Computed values

* a-SiOC (9 at.% C, H-free, Si42C10O64 supercell), one CH4 molecule, at one cell's lowest site, centred 3.34 Å from the nearest atom of the undisturbed glass, closest contact H to O 2.77 Å, at rest: r²SCAN+rVV10 (remark: the glass is a bond-switching model) ω_harm of the guest (highest mode, fixed host) 3120 cm-1, ω_harm of the guest (2nd highest mode, fixed host) 3120 cm-1, 3rd highest harmonic vibrational wavenumber of the guest in the rigid glass 3120 cm-1, 4th highest harmonic vibrational wavenumber of the guest in the rigid glass 3000 cm-1, 5th highest harmonic vibrational wavenumber of the guest in the rigid glass 1540 cm-1, 6th highest harmonic vibrational wavenumber of the guest in the rigid glass 1540 cm-1
* PH adsorbed on the Ni/Si termination of NiSi(111): r²SCAN+rVV10//rev-vdW-DF2 (remark: the same calculation in rev-vdW-DF2 missed its lab check) formation energy with PH3(g) and H2(g) as reference states -1.18 eV
* diamond cubic Si, molybdenum at an interstitial site (Mo_{i}), charge +1, spin 1/2, about C3v symmetry, nucleus: Si with 4 Si at 2.34 to 2.39 Å and 1 Mo at 2.49 Å, 2.49 Å from the atom with the most spin: DD-PBE0 on HSE06 geometries (remark: sensitive to the k-mesh; rough, as it's sensitive to the k-mesh; the isotropic part lacks core polarization) ²⁹Si isotropic hyperfine coupling constant 25.9 MHz, b(²⁹Si) (A∥ = a + 2b) -1.19 MHz
* wurtzite GaN with Hf on 12.5% of the cation sites and compensating vacancies on 4.17% of the cation sites, stress-free, one quasi-random Ga40Hf6N48 cell: r²SCAN (remark: not checked against measurements) open-circuit LA velocity along c, vL^D 6.77 km/s
* surface reaction SiH2F2* → SiH2F* + F* on the Ni-terminated δ-Ni2Si(100) surface (axes b < a < c): harmonic transition-state theory on r²SCAN+rVV10//rev-vdW-DF2 (remark: the same calculation in rev-vdW-DF2 missed its lab check on barriers; it probably has a faster way to split) 200 °C forward rate constant, log10(k/s⁻¹) 1.8, 300 °C forward rate constant, log10(k/s⁻¹) 3.7, 400 °C forward rate constant, log10(k/s⁻¹) 5.0, log10 of the reverse rate coefficient in s⁻¹ per surface site at 300 °C, for unit coverages of the reacting species 7.2, log10 of the reaction probability per gas-surface collision at 300 °C 0.0
* gas-phase reaction BMe3(NH3) → BMe3 + NH3: CCSD(T)//PBE0-D3(BJ) BDE_298 60.0 kJ/mol
* the gas-phase reaction ZnCl(SH) → ZnCl + SH: PBE0-D3(BJ) r(Zn-S), leaving ligand, reactant geometry 2.135 Å, sum of Wiberg-Mayer bond orders to the leaving ligand 0.63, relaxed force constant of the cleaved bond, before cleavage 228 N/m, total Bader charge of the departing ligand in the reactant complex -0.41 e, vertical bond dissociation energy, electronic energy only 351 kJ/mol
* bare Cu(111) versus methylated amorphous SiO2 (a model of SiOCH), with 2.8 Si-CH3 and 1.4 OH per nm², initial uptake of bis(cyclopentadienyl)ruthenium after the inhibitor acetic acid (100 Pa; a full layer wherever it stays), precursor at 10 Pa: transition-state theory on rev-vdW-DF2//r²SCAN+rVV10 (no better than guessing on published processes) (remark: this method missed its lab check on sticking probabilities; first steps on ideal surfaces, not a film's selectivity; one patch of a glass that a learned potential made; the slab may have a lower form; this approach missed its lab check on selectivity; uptake on Cu(111) may be too low) log10 of the Cu(111)/SiOCH uptake rate ratio at 350 °C 13.3
* hydroxylated α-Al2O3(0001) with 15.3 bridging OH/nm², reaction O-H* + O-AlMe(OiPr)* → (O)2Al(OiPr)* + CH4 (later ligand exchange; following O-H* + AlMe2(OiPr) → O-AlMe(OiPr)* + CH4; the grafted Al is bonded to one O and one OH of the surface), 1.37 nm² cell: r²SCAN+rVV10 ΔZPE‡ -0.13 eV, ZPE correction to the reaction energy, with separated products as the final state -0.06 eV
* a-Si3N4 with 4.3 NH2/nm² and 4.3 NH/nm², Hf atom (bonded to 4 O, and to 2 N of the surface) of intact adsorbed Hf(OMe)4, coverage 0.86 per nm²: r²SCAN ΔSCF on r²SCAN+rVV10 geometries (remark: its lab check passed, but had no case like this; one small patch, and a learned potential made the glass; the surface is metastable, as it has a lower form; its calibration, in a metal, may not carry over; less sure for a transition metal in a compound) BE(Hf 4f7/2) relative to E_vac of the surface prior to adsorption (single-line experimental calibration) 20.38 eV
* single Pb atom on freestanding 1H-phase WS2 monolayer with two S vacancies on opposite faces at nearest sites: rev-vdW-DF2 on r²SCAN+rVV10 geometries (remark: the same calculation in r2SCAN+rVV10 missed its lab check) E_ads at the most favorable site, referenced to the isolated atom, positive for binding 2.70 eV, ETS (through-sheet penetration, free atom = 0) 2.89 eV, lowest-energy-site energy with respect to an adatom on the pristine monolayer -1.71 eV, ΔETS for passing through the sheet (ref. adatom on pristine sheet) 3.88 eV
* a free-standing (-111) film of 5 cation layers cut from monoclinic (P21/c) HfO2, with 4 H2O taken up on each face per 44 Å² cell: r²SCAN+rVV10 (remark: not checked against measurements; some molecules are loosely bound and turn easily; sensitive to the arrangement of H) mean d(cation–OH) for OH bonded to 2 cations on the face with lower E_vac 2.18 Å, average net Bader charge of OH with 2 cation neighbors at the lower-vacuum-level surface -0.69 e, mean Bader charge of H2O bound to no cations (at the face with the lower vacuum level) -0.02 e, average bond distance d_avg on the lower-vacuum-level face for H2O coordinated by 1 cation 2.33 Å, mean QTAIM charge of H2O bonded to 1 cation at the surface with the lower vacuum energy level 0.00 e
* Cu_2 adsorbed on Cl-covered α-cristobalite SiO2(101) (4.9 Cl/nm²), unreacted with the surface: rev-vdW-DF2 (remark: the same calculation in r2SCAN+rVV10 missed its lab check) energy of the heaped or upright form less the flat-lying form 0.21 eV
* zinc-blende GaP [F-43m, No. 216], substitutional carbon on the gallium site (C_{Ga}), charge -1, C relaxed off the site, no free-carrier scattering, 1e20 defects/cm³, 300 K, relaxation-time approximation: PBEsol (partly with r²SCAN force constants) + T-matrix and Boltzmann transport (remark: the same calculation in r2SCAN missed its lab check on dopants that give free carriers; the defect's scattering is probably a little low; from a small supercell, whose images affect the defect strongly) phonon frequency at 50% cumulative lattice thermal conductivity 1.3 THz, phonon MFP at 50% thermal conductivity accumulation 610 nm
* surface step CCHCHCCCH2CC* + O* → CCHCHCCCHCC* + OH* on the (211) face of iridium: optB88-vdW//rev-vdW-DF2 (remark: the same calculation in rev-vdW-DF2 missed its lab check) barrier height from the separately adsorbed reactants 1.89 eV
* free-standing brookite TiO2 nanosheet with (001) faces and 6 cation layers, indexed on a 9.2 × 5.4 × 5.1 Å cell, with 7 H2O taken up on each face per 50 Å² cell: r²SCAN+rVV10 (remark: not checked against measurements) tensile surface stress along the 5.44 Å in-plane lattice vector (compression negative) 0.26 N/m, in-plane surface stress normal to the 5.44 Å lattice vector (positive = tensile) 0.22 N/m, magnitude of the surface shear stress along the 5.44 Å cell edge 0.03 N/m
* free pair of neutral germanium and ruthenium atoms, lowest electronic state found, spin-unrestricted: scalar-relativistic LDA (remark: unlike r2SCAN's) N↑ − N↓ at 0.3 Å separation 2, N↑ − N↓ at 0.5 Å separation 0.00, N↑ − N↓ at 1.5 Å separation 0.00, N↑ − N↓ at 1.6 Å separation 0.00
* missing O atom near the interface of amorphous SiO2 with amorphous InGaZnO4, atomistic model 2, 4.4 Å into the amorphous InGaZnO4 from interface 2, at a site bonded to 1 Ga + 1 In + 1 Zn, Fermi level at the VBM of amorphous InGaZnO4, against O2 molecules: HISS (remark: one site in one model; not checked against measurements) formation energy for a defect charge of 0 3.84 eV
* an N vacancy near the interface of Si3N4 on the polar faces of Al0.25Ga0.75N, 4.0 Å into the amorphous Si3N4 from interface 2, the N face, (000-1), of Al0.25Ga0.75N against Si3N4, at a site bonded to 3 Si, Fermi level at the VBM of Al0.25Ga0.75N, against N2 molecules: HSE06 (remark: one site in one model; not converged with the cell's size; not checked against measurements) formation energy for a defect charge of +3 -5.08 eV
* H-loss channel forming RuCl3⁻ in DEA to gaseous RuHCl3: PBE0-D3(BJ)//ωB97X-D3(BJ) (remark: not checked against measurements; a ground state's spin is unsure) thermodynamic threshold (T = 0 K) -1.37 eV
* free pair of neutral hydrogen and krypton atoms, lowest electronic state found, the interaction energy over the bare nuclei's repulsion: scalar-relativistic r²SCAN (remark: not checked against measurements) φ(r = 0.05 Å) 0.672, φ(r = 0.07 Å) 0.590, φ(r = 0.1 Å) 0.495, φ(r = 0.125 Å) 0.432, φ(r = 0.15 Å) 0.377, φ(r = 0.2 Å) 0.289
* HfZrO4 [Pc], Al on Hf's site next to a vacancy of O, polar orthorhombic phase, Hf and Zr in alternate (001) planes, charge +2, spin 1/2, on the O site with 2 Hf and 2 Zr at a mean 2.19 Å, about C1 symmetry, nucleus: O with 2 Hf at 2.05 to 2.25 Å and 1 Zr at 2.10 Å, 2.62 Å from the atom with the most spin: r²SCAN on HSE06 geometries ¹⁷O quadrupolar coupling constant CQ 1.63 MHz, spin density integrated over the atom's Voronoi cell 0.078 electrons
* wurtzite AlN containing 41.7 at.% scandium relative to total cations, stress-free, one quasi-random Al28Sc20N48 cell, single domain: LDA (remark: uncertain, as one strain is very soft) piezoelectric coefficient d31 -32.5 pm/V, piezoelectric coefficient d15 -1.9 pm/V
* polar orthorhombic (Pca21) ZrO2 with Te on 12.5% of the cation sites, stress-free, one quasi-random Zr28Te4O64 cell, uniform polarization reversal with oxygen crossing the cation planes, through Pbcm: r²SCAN+rVV10 (remark: this method missed its lab check; real films switch at far lower fields) forward-switching intrinsic Ec, from the steepest gradient of the energy–polarization path 16.2 MV/cm, backward intrinsic coercive field (maximum-slope estimate from the switching path) 17.2 MV/cm